Calculated properties

HSE06 predicts that Ba substituting for Sr in orthorhombic SrSnO3 (space group Pnma) (1 in 8) (remark: doubtful: the cell isn't fully relaxed) has a substitutional energy of 0.34 eV. PBEsol gives a La_Ca center in ordered Ba0.75Ca0.25 (space group C2/m, #12) (1-in-8 replacement) a substitutional energy of 0.48 eV. SCAN+rVV10 predicts that a Ca_Sc center (8-fold site) in Sc5Si3 (space group P63/mcm, #193) (1-in-30 replacement) (remark: doubtful: it includes the strain energy of another functional's geometry) has a substitutional energy of 1.20 eV. PBEsol gives a Ge_Co center in Ta2Co (space group I4/mcm, #140) (1-in-8 replacement) a substitutional energy of -0.25 eV. r2SCAN predicts that a Fe_Si center in zinc blende SiC (1-in-27 replacement) has a substitutional energy of 3.73 eV. SevenNet-0 (machine-learned potential) predicts that Ag substituting for Sr in SrCuAs (space group I41md) (1 in 10) has a substitutional energy of 2.89 eV. r2SCAN predicts that Ga substituting for Cu (next to 2 Ag, 6 Cu and 4 Pd) in Pd2AgCu5 (space group I4/mmm) (1 in 20) has a substitutional energy of -1.09 eV. LDA gives a Sb_Te center (next to 3 Ti) in TiMnTe4 (space group P-3m1, #164) (1-in-16 replacement) (remark: doubtful: it includes the strain energy of another functional's geometry) a substitutional energy of 0.87 eV. vdW-DF-cx gives a Ta_Sn center (site 1 of 2) in TiSn2PtSe8 (space group P3m1, #156) (1-in-6 replacement) (remark: doubtful: it includes the strain energy of another functional's geometry) a substitutional energy of -1.09 eV. LDA predicts that a Sb_Sn center (next to 2 Ge, 1 Si and 1 Sn) in Sn3Ge4Si5 (space group Cm, #8) (1-in-6 replacement) (remark: doubtful: it includes the strain energy of another functional's geometry) has a substitutional energy of 0.53 eV. r²SCAN+rVV10 predicts that a Ni_Zn center in Zn2SiO4 phase II (1-in-8 replacement) has a substitutional energy of 1.76 eV. r2SCAN gives a Te_Ti center in TiS2 (space group I41/amd, #141) (1-in-8 replacement) a substitutional energy of 4.79 eV. r2SCAN predicts that a P_S center (6-fold site) in ScTl2BiS4 (space group P2/m, #10) (1-in-16 replacement) has a substitutional energy of 2.19 eV. PET-MAD-S 1.6 (machine-learned potential) predicts that a Zn_Ga center in Ti2MoGa2 (space group P4/mbm, #127) (1-in-12 replacement) has a substitutional energy of 1.01 eV. PET-OMAD-S (machine-learned potential) gives Ga substituting for Ta (site 3 of 3) in TaSe2 (space group P-6m2) (1 in 12) (remark: doubtful: it includes the strain energy of another functional's geometry) a substitutional energy of 2.57 eV. vdW-DF-cx gives a Ga_Si center in BaSiSe3 (space group C2/m, #12) (1-in-8 replacement) (remark: doubtful: it includes the strain energy of another functional's geometry) a substitutional energy of 0.66 eV. r2SCAN predicts that a S_As center (site 1 of 2) in ordered Ga0.5Al0.5As0.75Sb0.25 (space group Cmm2, #35) (1-in-12 replacement) has a substitutional energy of 0.33 eV. r2SCAN gives a Hf_W center in TiWCo3Al3 (space group P-4m2, #115) (1-in-4 replacement) a substitutional energy of -0.59 eV. r²SCAN+D3(BJ) gives an Y_Ba center (4-fold site) in ordered Ba2.5Sr0.5Mg2 (space group P4/mmm, #123) (1-in-20 replacement) a substitutional energy of 0.59 eV. BEEF-vdW predicts that a P_Al center (site 2 of 2) in SrAl4O7 (space group C2/c, #15) (1-in-16 replacement) (remark: doubtful: it includes the strain energy of another functional's geometry) has a substitutional energy of 5.08 eV. PET-OMat-S (machine-learned potential) predicts that a Mg_Ti center in TiNbSi (space group P31m, #157) (1-in-9 replacement) has a substitutional energy of 1.27 eV. HSE06 gives an Al_In center in ScIn2Hf4N7 (space group C2/m, #12) (1-in-4 replacement) a substitutional energy of -2.63 eV. HSE06 predicts that an Al_Si center (site 1 of 4) in Ge2Si2C (space group Imm2, #44) (1-in-20 replacement) (remark: doubtful: it includes the strain energy of another functional's geometry) has a substitutional energy of 0.64 eV. LDA gives a Cl_S center (site 2 of 4) in Hg3Zn4S7 (space group I-4m2, #119) (1-in-14 replacement) (remark: doubtful: it includes the strain energy of another functional's geometry) a substitutional energy of 0.66 eV.